Calculated properties

Q: What does r²SCAN give for Cs₂FeCr(CN)₆ (space group Fm-3m, cubic)?
A: The ΔE_f is -0.3 eV/atom.

Task: estimate the r2SCAN+rVV10 result for Cs₂CaCuCl₆ (space group I4/mmm, tetragonal).
Answer: ΔE_f -2.0 eV/atom

Task: estimate the r²SCAN result for BaAgGa₁₁ (space group C2/m, monoclinic).
Answer: ΔE_f -0.1 eV/atom

Task: estimate the r²SCAN result for KCd₂Zn₂As₂P (space group R-3m, rhombohedral).
Answer: ΔE_f -0.4 eV/atom

Q: What does r²SCAN give for Zr₂PtGa (space group P2₁/m, monoclinic)?
A: The ΔE_f is -0.9 eV/atom.

Task: estimate the r²SCAN result for V₁₄WMo (space group Cmmm, orthorhombic).
Answer: ΔE_f 0.0 eV/atom

Task: estimate the r²SCAN result for TlBa₂AcF₈ (space group I-4m2, tetragonal).
Answer: ΔE_f -3.9 eV/atom

Q: What does r²SCAN give for Li5CuF8 (space group R-3m)?
A: The ΔE_f is -2.8 eV/atom.

Q: What does r²SCAN give for La₂₁Mo₈C₁₂Bi₇ (space group Fm-3m, cubic)?
A: The ΔE_f is -0.6 eV/atom.

Task: estimate the r²SCAN result for HfPtZn (space group Cmcm, orthorhombic).
Answer: ΔE_f -0.9 eV/atom

Q: What does r²SCAN give for Y₂RhZn (space group P4/mmm, tetragonal)?
A: The ΔE_f is -0.6 eV/atom.

Task: estimate the r²SCAN result for CaNiSi (space group P2₁3, cubic).
Answer: ΔE_f -0.6 eV/atom

Q: What does r2SCAN+U give for SrCrF5 (space group P212121)?
A: The ΔE_f is -3.6 eV/atom.

Q: What does r²SCAN give for Au₅Ga₂Bi₂ (space group P-1, triclinic)?
A: The ΔE_f is 0.0 eV/atom.

Task: estimate the r²SCAN result for VAu₈Al₂ (space group Cm, monoclinic).
Answer: ΔE_f -0.2 eV/atom

Task: estimate the r²SCAN result for Ca₄MgIn₃ (space group R-3m, rhombohedral).
Answer: ΔE_f -0.5 eV/atom

Task: estimate the r²SCAN result for IrZn15 (space group P-6m2).
Answer: ΔE_f -0.1 eV/atom

Task: estimate the r²SCAN result for Ca₂NiAs₂ (space group C2/m, monoclinic).
Answer: ΔE_f -1.0 eV/atom

Task: estimate the r2SCAN+rVV10 result for KLiPaCl₆ (space group P-31c, trigonal).
Answer: ΔE_f -2.3 eV/atom

Q: What does r²SCAN give for CaAgAl (space group P-62m, hexagonal)?
A: The ΔE_f is -0.3 eV/atom.

Q: What does r2SCAN+U give for Cr₃(P₂O₇)₂ (space group P-1, triclinic)?
A: The ΔE_f is -2.3 eV/atom.

Q: What does r²SCAN give for Pd₄CuGaP (space group P4/mmm, tetragonal)?
A: The ΔE_f is -0.5 eV/atom.

Task: estimate the r2SCAN+rVV10 result for YAg₂Cl₅ (space group C2/c, monoclinic).
Answer: ΔE_f -1.7 eV/atom

Task: estimate the r²SCAN result for Y₂ZnGe (space group P2₁/m, monoclinic).
Answer: ΔE_f -0.7 eV/atom